When W on Al's site in In3AlAs4 (P-43m) (an ordered alloy, with the pure elements as reservoirs) is calculated with rev-vdW-DF2 with HSE06 band edges (remark: not checked against measurements), the formation energy with Fermi level in mid gap is 3.40 eV and the most stable charge with Fermi level in mid gap is 1 e. When an In atom (bonded to 5 O; 2.53 Å from the defect) at an O vacancy holding one H (charge -1; as H on metal; the missing O was bonded to 2 In and 1 Ga; nearest metals In at 1.6 Å, In at 2.0 Å, In at 2.9 Å, In at 3.5 Å and Ga at 3.5 Å) in low-density amorphous InGaZnO4 (5.24 g/cm³) is calculated with LAK on r2SCAN geometries (remark: such values missed their lab check, which had only other elements; a learned potential made the glass; metals trap two of the electrons, and in HSE06 such forms are almost never as stable as charge +1), the quadrupole coupling C_Q of ¹¹⁵In is -148 MHz. When the reaction Ti(N(CH3)2)2Cl2* + H* → Ti(N(CH3)2)Cl2* + HN(CH3)2* on N/Ti-terminated TiN(100) is calculated with r2SCAN+rVV10//rev-vdW-DF2 (remark: the same calculation in rev-vdW-DF2 missed its lab check; the saddle is only one stage's, and another may be higher; DFT didn't follow the whole path), the activation barrier from the separately adsorbed reactants is 1.58 eV. When CHOH adsorbed on Mo(110) precovered with 10.7 F per nm² (1.12 nm² cell) is calculated with rev-vdW-DF2 (remark: the layer rearranges into a higher form than its reference, and a lower one may exist; the layer has a lower arrangement that the search missed), the net Bader charge on the adsorbate is -0.70 e, the work function change on adsorption is -0.24 eV and the highest harmonic wavenumber of the adsorbate is 3485 cm-1. When a W-for-Hf substitution (WHf) in HfZrO4 (Pc) (net spin 2 μB at charge 0 and 3 μB at charge -1) is calculated with HISS (remark: such values missed their lab check), the vertical photoionization energy (electron release from charge -1) is 2.60 eV. We ran r2SCAN+rVV10 on ZrCl4 adsorbate on 4H-SiC(0001) with a complete Si–H termination layer (coverage 1.02 per nm², intact) and found that its deformation energy of the surface is 0.00 eV, its deformation energy of the adsorbate is 0.00 eV, its interaction energy of the deformed adsorbate and surface is -0.32 eV, its nonlocal dispersion term of the adsorption energy is -0.27 eV, its zero-point energy change on adsorption is 0.01 eV and its highest harmonic wavenumber of the adsorbate is 426 cm-1. We ran a collision-limit estimate on ωB97M(2)//PBE0-D3(BJ) with Lindemann falloff on the gas-phase reaction HfCpCl3 → HfCl3 + Cp (remark: not checked against measurements) and found that its log10 of an upper bound on the rate constant in s⁻¹ (300 °C, in 100 Pa of N2) is -20.3. We ran PBE0-D3(BJ)//ωB97X-D3(BJ) on the gas-phase dissociative ionization e⁻ + InMe2(NH2) → InMe(NH2) + CH3⁺ + 2 e⁻ (remark: not checked against measurements) and found that its thermochemical threshold energy at 0 K is 12.62 eV. We ran transition-state theory on PBE0-D3(BJ) with Lindemann falloff on the gas-phase reaction Al(CH3CH(CH2)CH3)2(N(CH3)2) → Al(CH3CH(CH2)CH3)(N(CH3)2)(CH3) + CH3CHCH2 (remark: the same calculation in ωB97M-V missed its lab check on main-group rates) and found that its log10 of the rate constant in s⁻¹ (300 °C, in 100 Pa of N2) is -2.7. We ran HSE06-D3(BJ)//r2SCAN+rVV10 on the etch step HCl(g) → Cl (on 2 Zr) + H (on 1 O) (HCl splitting its H-Cl bond, starting over Zr and O) on monoclinic ZrO2 (001) surface without adsorbates (1.07 nm² cell) (remark: not checked against measurements; other bonds change too; the surface is metastable, as it has a lower form) and found that its energy of the same dissociation (from the separated reactants to its lowest product found, which may be bonded otherwise than in the equation) is -2.87 eV. When the gas-phase reaction Nb((CH3)3CN)(N(CH3)2)3 → Nb((CH3)3CN)(N(CH3)2)2 + N(CH3)2 is calculated with ωB97M(2)//PBE0-D3(BJ) (remark: not checked against measurements), the reaction enthalpy at 298 K is 353.1 kJ/mol. When the reaction [C5H7O2]* + MoCl5 → Cl* + [C5H7O2]MoCl4* at a full inhibitor layer of acetylacetone (enol) (bound by Hacac + OH* → C5H7O2* + H2O; 2.0 per nm²) on OH-terminated amorphous TiO2 (4.1 OH nm⁻²) (1.46 nm² cell, gas at 10 Pa) is calculated with transition-state theory on HSE06-D3(BJ)//r2SCAN+rVV10 (remark: not checked against measurements; from a constrained structure, not a true saddle; one patch of a glass that a learned potential made; the constraint may raise the top; with estimated vibrations), the log10 of the rate constant of the reaction from the adsorbed state in s⁻¹ (400 °C) is 9.3. We ran r2SCAN + transition-state theory with r2SCAN vibrations on the Al adatom on Al-terminated θ-CuAl2(211) (ideal cut, lowest-energy termination) (remark: this method missed its lab check on pure metals' adatoms; this ideal face wouldn't be stable in equilibrium) and found that its log10 of the defect's own diffusion coefficient in cm²/s at 300 °C (across [-111]) is -9.1. When the reaction SiCl3I* → SiCl3* + I* on Si-terminated MnP-type RhSi(011) (axes b < a < c) is calculated with harmonic transition-state theory on optB88-vdW//rev-vdW-DF2 (remark: the same calculation in rev-vdW-DF2 missed its lab check on barriers; only an estimate, as no saddle converged), the log10 of the forward rate constant in s⁻¹ (200 °C) is 10.7, the log10 of the forward rate constant in s⁻¹ (300 °C) is 11.0, the log10 of the forward rate constant in s⁻¹ (400 °C) is 11.3, the log10 of the backward rate constant in s⁻¹ (300 °C, per site at unit coverages) is -0.4 and the log10 of the reaction probability per collision from the gas (300 °C) is -0.1. We ran DFT-HSE06 on a Li-for-Ga substitution neighboring interstitial H (Li_Ga–H_i) in monoclinic Ga2O3 (in its lowest form at each charge) (remark: not checked against measurements) and found that its lowest principal value of the elastic dipole (positive if it expands the crystal) (charge -1, Fermi level at the valence band top) is 0.0 eV, its middle principal value of the elastic dipole (positive if it expands the crystal) (charge -1, Fermi level at the valence band top) is 1.3 eV and its highest principal value of the elastic dipole (positive if it expands the crystal) (charge -1, Fermi level at the valence band top) is 3.5 eV. When Al at the Σ7 [0001] symmetric tilt grain boundary with (21-30) boundary plane in hcp Ru (1.64 solute atoms per nm²) is calculated with DFT-r2SCAN (remark: this method missed its lab check), the segregation energy from its most stable site in bulk Ru (negative if bound) (most stable site) is -0.75 eV. We ran optB88-vdW//rev-vdW-DF2 on the reaction SiF* → F* + Si* on Co/Si-terminated CoSi(100) (remark: not checked against measurements) and found that its reaction energy (each species adsorbed separately) is 0.06 eV. We ran DFT-r2SCAN on ordered As-for-Si substitution (1 per 8 Si sites) in Si (Fd-3m) (neutral Si7As cell of symmetry P-43m, in shear on (111) along [11-2], other stresses relaxed) and found that its volume change (at 1.4% shear strain) is 0.0 %, its volume change (at 3.5% shear strain) is 0.0 %, its volume change (at 7% shear strain) is -0.1 %, its volume change (at 10.5% shear strain) is -0.2 %, its volume change (at 14% shear strain) is -0.5 % and its volume change (at 17.5% shear strain) is -0.9 %. When Cd-substituted ZnO in the layered hexagonal phase, kept flat, with Cd at 50% cation-site occupancy (stress-free, one quasi-random Zn24Cd24O48 cell) is calculated with DFT-PBEsol (remark: not checked against measurements), the lattice constant a is 3.619 Å and the lattice constant c is 4.644 Å. When the gas-phase dissociative ionization e⁻ + ZnCl(OtBu) → ZnCl + OtBu⁺ (rearranged) + 2 e⁻ is calculated with ωB97M-V//ωB97X-D3(BJ) (remark: not checked against measurements), the thermochemical threshold energy at 0 K is 9.44 eV. We ran DFT-PBEsol on the band of the rock of NH2 bonded to Si (5 modes per cell) at the reacting site before the step N-H* + Hf(NEtMe)4 → N-Hf(NEtMe)3* + HNEtMe on NH2/NH-terminated β-Si3N4(0001) (6.0 NH2 nm⁻², 6.0 NH nm⁻²) (1.5 nm² cell) (remark: such values missed their lab check in r2SCAN+rVV10) and found that its harmonic wavenumber (intensity-weighted mean) is 866 cm-1. When missing oxygen atom in amorphous In-Ga-Zn oxide with In, Ga and Zn in the atomic ratio 5:1:6 is calculated with DFT-r2SCAN (remark: a learned potential made the glass; not checked against measurements; the RPA puts such levels lower in energy; some of its traps are shallow in r2SCAN, and may ionise in a larger cell), the standard deviation over samples of the transition level (+2/0, between each charge's most stable site) is 0.10 eV. We ran PBEsol (partly with r2SCAN force constants) + T-matrix and Boltzmann transport on Ca on Si's site in zinc-blende GeSi (F-43m) (ordered model, neutral, Ca relaxed off the site) (remark: the same calculation in r2SCAN missed its lab check; rough, as its electronic state depends on the k-points; the real, disordered material conducts heat much less well; rough, as an atom is too loosely held to be harmonic; rough, as it relaxed to another structure than r2SCAN's; that move may be an artifact of one k-point; rough, as its distortion may be an artifact of one k-point; sensitive to a small gap between the defect's levels) and found that its lattice thermal conductivity at 300 K (1e17 defects/cm³) is 106 W/(m K), its lattice thermal conductivity at 300 K (1e18 defects/cm³) is 90.2 W/(m K), its lattice thermal conductivity at 300 K (1e19 defects/cm³) is 53.8 W/(m K) and its lattice thermal conductivity at 300 K (1e20 defects/cm³) is 19.9 W/(m K). When a Fe-for-Ga substitution neighboring a Ga-site vacancy (FeGa–VGa) in GaN (charge -3, spin 5/2, about C1 symmetry, nucleus: Ga with 4 N at 1.86 to 1.98 Å, 3.13 Å from the atom with the most spin) is calculated with DD-PBE0 on HSE06 geometries, the quadrupole coupling eQVzz/h of ⁶⁹Ga is -25.7 MHz and the net spin on the atom (in its Voronoi cell) is 0.023 electrons.